Relaxed structures from a DFT study of these cases:
- (1,3-cyclohexadiene)(methylcyclopentadienyl)iridium adsorbed on amorphous SiO2 with 4.1 OH per nm²
- the reaction O-H* + Ir(MeCp)(chd) → O-Ir(MeCp)(chd·H)* (Ir(MeCp)(chd) = (1,3-cyclohexadiene)(methylcyclopentadienyl)iridium) on amorphous SiO2 with 4.1 OH per nm²
- the reaction O-H* + Ir(MeCp)(chd) → O-Ir(chd)* + MeCpH (Ir(MeCp)(chd) = (1,3-cyclohexadiene)(methylcyclopentadienyl)iridium) on amorphous SiO2 with 4.1 OH per nm²
- the reaction Ir(MeCp)(chd) → Ir(MeCp)* + chd (Ir(MeCp)(chd) = (1,3-cyclohexadiene)(methylcyclopentadienyl)iridium) on amorphous SiO2 with 4.1 OH per nm²

They can include metastable forms and reference structures, such as a clean host or a free molecule. Learned potentials proposed many of the starting structures, and made any amorphous part.

A slab (C12H27IrO60Si29), relaxed in r2SCAN+rVV10 with the first 34 atoms held:
129
Lattice="12.0481 0 0 -0.1842 12.0409 0 0 0 32.5" pbc="T T F"
H 6.495 8.504 6
H 1.397 2.37 6.221
H 5.891 4.253 6.189
H 11.44 11.547 6.236
O 0.269 11.59 6.618
O 0.771 2.226 6.933
O 8.161 3.645 7.092
H 10.634 4.226 7.212
Si 6.606 3.958 7.436
Si 6.571 8.685 7.449
Si 0.771 0.764 7.654
O 7.192 10.182 7.744
H 2.94 4.14 7.884
Si 9.444 3.98 8.027
O 5.941 2.668 8.148
O 7.549 7.546 8.092
O 5.076 8.57 8.086
O 2.237 0.405 8.21
O 6.488 5.182 8.481
O 9.145 0.083 8.704
O 11.695 0.874 8.784
O 9.067 5.368 8.81
O 3.884 10.753 8.875
O 9.703 2.679 8.951
Si 7.654 6.183 8.968
Si 7.948 10.878 9
Si 3.326 0.06 9.346
Si 10.2 1.178 9.301
Si 4.285 9.267 9.312
O 8.806 9.659 9.647
O 2.968 8.441 9.835
O 6.863 11.426 10.101
O 5.329 9.28 10.562
O 2.308 11.819 10.685
Si 3.012 4.296 9.328
O 3.021 5.892 9.458
O 4.473 1.162 9.661
Si 5.364 2.515 9.669
O 4.378 3.742 9.99
O 1.795 3.601 10.145
O 7.32 6.419 10.537
Si 2.852 7.02 10.569
O 6.528 2.629 10.808
O 10.35 1.096 10.903
Si 9.194 9.472 11.216
O 1.407 6.793 11.27
O 10.681 9.993 11.499
O 11.724 3.28 11.553
O 4.133 7.03 11.58
Si 1.293 3.316 11.662
O 8.996 7.96 11.717
Si 7.105 11.491 11.704
O 9.043 3.178 11.788
Si 10.454 2.36 11.921
Si 4.958 8.404 11.912
O 7.959 0.864 12.033
Si 7.606 2.437 12.008
Si 7.651 7.082 11.968
Si 2.005 0.283 12.137
O 8.177 10.363 12.105
O 1.943 1.913 12.188
O 0.332 11.781 12.376
O 6.403 7.998 12.493
O 1.692 4.579 12.629
Si 1.18 6.125 12.736
O 5.861 11.325 12.725
O 3.965 9.263 12.849
Si 11.426 10.568 12.811
O 7.934 6.05 13.174
O 11.712 6.159 13.325
O 2.762 11.631 13.27
O 10.734 1.82 13.41
O 0.23 9.311 13.36
O 7.116 2.761 13.518
O 1.97 7.175 13.708
O 10.364 11.213 13.88
Si 3.365 10.281 13.957
H 4.011 2.441 14.236
H 4.295 5.817 14.274
Si 1.173 8.449 14.365
Si 5.948 11.278 14.377
Si 10.298 0.689 14.471
H 8.003 10.398 14.468
Si 8.244 6.459 14.732
O 8.737 0.928 14.791
Si 11.198 6.598 14.824
O 9.707 7.188 14.75
O 6.223 0.731 14.947
Si 7.383 1.852 14.867
C 3.308 2.924 14.899
H 5.476 4.657 14.884
O 2.279 9.5 14.883
O 7.13 10.264 14.857
O 4.567 10.682 14.94
C 4.558 5.192 15.134
H 7.032 8.334 15.143
H 1.705 1.377 15.158
C 2.095 2.356 15.386
C 3.458 4.233 15.442
O 7.117 7.397 15.378
O 0.153 7.748 15.419
O 8.363 5.106 15.631
O 11.228 0.924 15.774
H 11.871 4.677 15.809
O 11.121 5.293 15.79
H 9.281 4.918 15.897
H 4.765 5.856 15.973
H 7.568 3.699 16.065
O 7.33 2.756 16.179
C 1.45 3.321 16.234
C 2.329 4.469 16.292
H 11.077 0.402 16.564
H 0.528 3.161 16.774
H 2.156 5.373 16.86
Ir 3.326 2.716 17.162
H 5.571 1.024 17.372
H 3.109 11.996 17.542
C 4.783 1.433 17.988
C 3.482 0.836 18.152
H 5.767 3.347 18.442
C 4.888 2.73 18.582
C 3.666 3.158 19.216
H 1.767 0.544 19.396
C 2.816 0.83 19.513
H 3.625 4.208 19.497
H 3.276 0.063 20.148
C 2.928 2.221 20.152
H 1.938 2.633 20.357
H 3.449 2.173 21.116
